First-principles data

Formula, Space group, Case, Functional, Remark, Result, experiment
GaO₃Sc, No. 12, -, DFT (r2SCAN), -, calculated E_g^dir 4.185 eV, -
cubic perovskite CaO₃Zr, -, -, TASK, -, electron effective mass m* 0.55 m0, -
alpha-quartz O₂Si, No. 154, ε_biax = +1% in the (0001) plane, PET-OMat-S+D3(BJ) (machine-learned potential), -, total energy per atom referenced to zero strain 0.722 meV atom⁻¹; half-trace of the in-plane stress tensor (compression negative) 0.910 GPa, -
AgBaIn₂Pd, No. 107, -, DFT-PBE, -, electronic density of states near the Fermi level (within about 0.2 eV) 0.588 states/eV per atom, -
Cd₇SSe₂Te₄, No. 8, "+1.6% (001) biaxial strain, out-of-plane dimension fixed", DFT-PBE, -, average nearest-neighbor distance 2.734 angstrom; minimum first-shell coordination distance d_min of S 2.601 angstrom; first-shell S bond distance (max.) 2.687 angstrom, -
Fe₂TiV, No. 123, ε_biax = -1% in the (001) plane, DFT-PBEsol, -, electronic density of states near the Fermi level (within about 0.2 eV) 0.920 states/eV per atom; mean carrier speed at the Fermi energy 2.532 10⁵ m/s; near-E_F spin polarization 55.33 %; max. atomic spin moment m_s 0.485 μ_B; total energy per atom referenced to zero strain 2.418 meV atom⁻¹; half-trace of the in-plane stress tensor (compression negative) -3.323 GPa, -
CdHgS₃Zn, No. 156, ε_biax = +2% in the (0001) plane, GW (G0W0@PBE), -, calculated E_g^dir 0.889 eV, -
WMoC, P3m1, -4.5% uniaxial strain along [1-100], WC, -, cell volume per atom 12.1 Å^3/atom, -
PtS₄Sn, No. 10, ε_biax = -2.25% in the (001) plane, DFT (LDA), -, total energy per atom referenced to zero strain 7.674 meV atom⁻¹; half-trace of the in-plane stress tensor (compression negative) -2.939 GPa, -
Co₂GeSi, No. 31, -, DFT (LDA), doubtful: it includes the strain energy of another functional's geometry, formation energy -0.47 eV/atom, -
LuRe₆Sn₆, No. 191, ε_biax = +1.2% in the (0001) plane, PET-OMAD-S (machine-learned potential), -, cell volume per atom 18.7 Å^3/atom, -
Al₂O₈PSb, No. 16, -, SevenNet-l3i5+D3(BJ) (machine-learned potential), -, cell volume per atom 14.8 Å^3/atom, -
Ag₆InSn, No. 123, -, LAK, doubtful: it includes the strain energy of another functional's geometry, formation energy 0.08 eV/atom, -
AgAuIn₃, No. 5, lattice parameters set to AuAgSn₃ values, DFT-PBE, -, calculated electronic band gap 0.00 eV, -
rutile O₂Ti, No. 136, pressurized to 10 GPa, DFT-PBE, -, density 4.326 g/cm3; average nearest-neighbor distance 1.943 angstrom; minimum distance from Ti to any other atom 1.943 angstrom, "O2Ti (rutile, P42/mnm) at ambient pressure: density = 4.26 g/cm³ (white pigment)"
Si₈Ti₃V, No. 21, ε_biax = -1% in the (001) plane, DFT (LDA), -, electronic density of states near the Fermi level (within about 0.4 eV) 0.299 states/eV per atom, -